First-principles data

crystal; space group; theory; result
Ag₃Fe(AsO₄)₂; C2/m; r2SCAN+U; largest sphere-integrated spin magnetic moment 4.05 μB
MnPd₁₄Al; P4/mmm; r2SCAN; largest sphere-integrated spin magnetic moment 4.18 μB
Mg₂Co₃Si; P6₃/mmc; r2SCAN; "largest sphere-integrated spin magnetic moment 1.64 μB; energy difference E_non-AM − EAM between the most stable non-altermagnetic and altermagnetic orders -172 meV per magnetic atom"
W6Mn6C; Fd-3m; r2SCAN; "largest sphere-integrated spin magnetic moment 2.51 μB; splitting between spin-up and spin-down bands averaged over the top 1 eV of filled states 0.057 eV; average spin splitting in the lowest 1 eV of unoccupied states 0.045 eV; maximum current spin polarization 17 %; energy difference E_non-AM − EAM between the most stable non-altermagnetic and altermagnetic orders 11 meV per magnetic atom"